Formula & Symmetry & System & Theory & Remark & Average electron effective mass [m_0] \\
\hline
TiSi3C4 & P-4m2 & -2% equibiaxial strain in (001) & DFT-LDA & doubtful & 0.74 \\